Formula & System & Functional & Remark & Thermochemical threshold E$_{th}$(0 K) [eV] \\
\hline
gas-phase dissociative electron attachment e⁻ + GeCl(NMe2) → Ge(NMe2) + Cl⁻ & - & PBE0-D3(BJ)//ωB97X-D3(BJ) & not checked against measurements & 0.66 \\
dissociative ionization of gaseous SiOFBr into SiOF + Br⁺ + 2 e⁻ by electron impact & - & B2GP-PLYP-D3(BJ)//ωB97X-D3(BJ) & not checked against measurements & 15.30 \\
gas-phase ion-pair formation e⁻ + GeF4(OMe2) → GeF3(OMe2)⁺ + F⁻ + e⁻ & - & r2SCAN-D4//ωB97X-D3(BJ) & not checked against measurements & 8.99 \\
gas-phase dissociative ionization e⁻ + NEtMe2 → (CH3)2NCHCH3⁺ + H + 2 e⁻ & parent molecule: ethyldimethylamine & B2GP-PLYP-D3(BJ)//ωB97X-D3(BJ) & this method's mean absolute error is over its lab check's limit & 8.84 \\
the gas-phase dissociative electron attachment e⁻ + Pd(acac) → Pd⁻ + acac & acac: acetylacetonato & PBE0-D3(BJ)//ωB97X-D3(BJ) & not checked against measurements & 2.05 \\
gas-phase dissociative ionization e⁻ + HfMe3 → HfMe2⁺ + CH3 + 2 e⁻ & - & B2GP-PLYP-D3(BJ)//ωB97X-D3(BJ) & not checked against measurements & 9.38 \\
the gas-phase dissociative ionization e⁻ + MoEtCl → MoEt⁺ (rearranged) + Cl + 2 e⁻ & - & r2SCAN-D4//ωB97X-D3(BJ) & not checked against measurements & 11.17 \\
the gas-phase ion-pair formation e⁻ + Ta(NEt)Cl3 → Ta(NEt)Cl2⁺ + Cl⁻ + e⁻ & - & ωB97M-V//ωB97X-D3(BJ) & not checked against measurements & 9.10 \\